r2SCAN meta-GGA predicts that hcp-Ru STGB (20-21)[1-210] with Co solute (segregation site: most compressed Ru, boundary area per solute atom = 0.72 nm²) (remark: this method missed its lab check) has a segregation energy ΔE_seg from a bulk Ru substitutional site (negative if bound) of -0.21 eV.